DFT results

formula & space group & functional & result \\
\hline
monoclinic Y2WO6 & - & r2SCAN & modulus of rigidity 79 GPa; elastic modulus (E) 205 GPa \\
Na2In2Bi2Sb5As & Pm & r2SCAN & incompressibility 21 GPa \\